r2SCAN0 gives AlInSe2 in Cm a mean atomic volume of 23.4 Å³ per atom. r2SCAN meta-GGA predicts that Al2InGaAsSb3 in Amm2, No. 38 has a calculated density of 4.846 g cm⁻³, a mean NN distance of 2.622 angstrom, a unit cell dimension a of 4.351 angstrom, a b-axis length of 8.707 angstrom, a c-axis lattice parameter of 12.28 angstrom and a ⟨dNN⟩ (As site, 4-fold coordination) of 2.577 angstrom.